Compound & Case & Method & Remark & per-cell infrared absorption intensity summed over x and y in the surface plane [km/mol] \\
\hline
α-cristobalite SiO2(101) surface with 4.9 single silanol groups per nm² & band of the bend of CH bonded to two C and Hf (the 6th highest in wavenumber of 7 such; one mode per cell) at the reacting site after the step O-H* + Hf(MeCp)2Me(OMe) → O-Hf(MeCp)Me(OMe)* + MeCpH, A_cell = 1.6 nm² & DFT-PBEsol & not checked against measurements; the product may have lower forms; rough, from few k-points & 11 \\